We ran DFT (r2SCAN) on the cadmium zinc selenide Cd<sub>2</sub>ZnSe<sub>3</sub> [P3m1] and found that its mean atomic volume is 26.7 Å³ per atom. When MgPbCdZnTe<sub>4</sub> [P2/m] is calculated with DFT (r2SCAN), the average nearest-neighbor distance at the 6-coordinate Zn site is 3.049 Å. We ran hybrid DFT (HSE06) on Cd<sub>4</sub>SSe<sub>2</sub>Te [P-4m2] (external pressure of 2 GPa) and found that its computed direct gap E<sub>g</sub>,dir is 1.437 eV. We ran PET-OMAD-S (machine-learned potential) on ordered Mg<sub>0.75</sub>Zn<sub>0.25</sub>Se [R-3m] and found that its elastic modulus C<sub>44</sub> is 38.34 GPa, its VRH Poisson's ratio is 0.263, its speed of sound (longitudinal, polycrystalline) is 4.938 km/s, its speed of sound (shear waves, polycrystal) is 2.801 km/s and its Debye temperature Θ<sub>D</sub> from the average sound velocity is 343.0 K.